Computed values

At the DFT (r2SCAN) level, the point defect Re_Sr in cubic TiSrO3 [Pm-3m] (remark: the spin is unsure) shows a local moment on the Re atom (charge +1, in its PAW sphere) of 1.78 μB.